| formula | case | theory | remark | lowest segregation energy, referenced to a substitutional site in bulk Ir (negative values favour segregation) [eV] |
|---|---|---|---|---|
| O at the Σ7 (321)[-111] symmetric tilt grain boundary in fcc Ir | one solute atom per 0.83 nm² | PBEsol | the same calculation in r2SCAN missed its lab check | -1.32 |